Computed values

Crystal, Symmetry, Theory, Volume per atom [Å³/atom]
AgCu7O4, "C2/m, No. 12", PBE, 13.8
TeSe, "P4/mmm, No. 123", PBEsol+SOC, 26.5